| crystal | space group | system | functional | interatomic distance d_B–O from the defect B, averaged over 2 adjacent O atoms [Å] | interatomic distance d_Na–O from the defect Na, averaged over 5 adjacent O atoms [Å] |
|---|---|---|---|---|---|
| cubic MgO | Fm-3m | pair made of boron substituting for magnesium and sodium substituting for magnesium, charge state -1, Cs symmetry | RPBE at r2SCAN's lattice | 1.528 | 2.182 |